B1 magnesium selenide was studied in r2SCAN-L, where its volume equals 20.2 Å³ per atom.